Computed values

compound & space group & system & theory & remark & highest zone-center phonon frequency [cm-1] \\
\hline
Sr4Po3S & Pm-3m & - & r2SCAN & without LO-TO splitting & 136 \\
Sn2Ge7Si3 & P3m1 & [1-100], [11-20] shear strain component = +3% & PET-OMat-S (machine-learned potential) & without LO-TO splitting & 429 \\
YTi2Ge2 & I4/mmm & - & HSE06 & without LO-TO splitting & 309 \\
Y2CuZnSb2O2 & P-4m2 & - & HSE06 & without LO-TO splitting & 504 \\
CaGeIn4Se8 & R3m & at the lattice parameters of CaGeIn4S8 & PBEsol & doubtful: a control may not isolate what it is meant to, or may not be quite as described; without LO-TO splitting & 255 \\
delafossite ScCuO2 & R-3m & under biaxial strain of +1.5% in the (11-20) plane, other dimensions fixed & rigid-ion Morse (force field) & without LO-TO splitting & 759 \\
BeZn3SSe3 & P3m1 & - & PET-MAD-S 1.6 (machine-learned potential) & without LO-TO splitting & 525 \\
SnGe3Si6 & I-4m2 & -1% uniaxial strain along [110] & PBEsol & without LO-TO splitting & 469 \\
MgGa2GeN4 & I-42m & uniaxially strained by -1% along [001] & PBEsol & without LO-TO splitting & 710 \\
Cd3Zn3SeTe5 & P3m1 & under 0.5 GPa pressure & PBEsol & without LO-TO splitting & 219 \\
MoN2 & P63/mmc & at 20 GPa & PBEsol & without LO-TO splitting & 1239 \\
Al2GaP3 & R3 & - & r2SCAN+D3(BJ) & without LO-TO splitting & 446 \\
PdAuIn2 & Fm-3m & - & BEEF-vdW & without LO-TO splitting & 115 \\
Mg2BeHgS4 & R3m & - & PBEsol & without LO-TO splitting & 620 \\
CaZn3O4 & R-3m & - & PET-OMat-S (machine-learned potential) & without LO-TO splitting & 517 \\
HfAl5 & Cmmm & +1% uniaxial strain along [001] & PBEsol & without LO-TO splitting & 318 \\
LaNiO2 & P4/mmm & - & r2SCAN & doubtful; without LO-TO splitting & 546 \\
La2Rh3Ge & R-3m & -4.5% (0001) biaxial strain & r2SCAN & without LO-TO splitting & 270 \\
Zr6C2B & P-31m & - & PBEsol & without LO-TO splitting & 594 \\
Ge3C & R-3m & at the lattice parameters of Si3C & PBEsol & without LO-TO splitting & 718 \\
Ga3In2As4Sb & R3m & - & PET-OMat-S+D3(BJ) (machine-learned potential) & without LO-TO splitting & 255 \\
Y2Ge & R-3m & - & PET-OMat-S (machine-learned potential) & doubtful: it relaxed to a cell whose proportions differ from the given one's by over 8%; without LO-TO splitting & 179 \\
L12 CrCo3 & - & - & SevenNet-l3i5 (machine-learned potential) & without LO-TO splitting & 294 \\
NaNCO & R-3 & - & r2SCAN & without LO-TO splitting & 2178 \\